Task: estimate the r²SCAN result for RbLuTe2 in P63/mmc.
Answer: calculated lowest direct bandgap 2.586 eV

In the lab, ZnSiP2 (I-42d) shows a formation enthalpy of -123.9 kJ/mol.
Q: What does PBEsol give for chalcopyrite ZnSiP2 in I-42d?
A: The ΔH$_{f}$ is -0.32 eV per atom.

Task: estimate the r2SCAN+D3(BJ)-ATM result for CrB-type YSi.
Answer: mean atomic volume 21.5 Å³ per atom

Q: What does PBEsol give for ScAl$_{5}$N$_{6}$ in #157 (remark: without LO-TO splitting)?
A: The top zone-centre optical mode is 751 cm^-1.

Q: What does r²SCAN give for RbCdIrBr$_{5}$Cl in #1 (remark: doubtful)?
A: The effective mass of electrons is 3.18 mₑ.

Q: What does rVV10 give for Rb$_{2}$KTlI$_{4}$ in #10 (remark: doubtful: it includes the strain energy of another functional's geometry)?
A: The ΔH$_{f}$ is -1.56 eV per atom.

Q: What does vdW-DF2 give for Hf2TiRh3Ni2B in Amm2?
A: The calculated band-gap energy is 0.00 eV.

Q: What does TASK give for ScInAl2N4 in C2/m (at 6 GPa)?
A: The calculated lowest direct bandgap is 2.936 eV.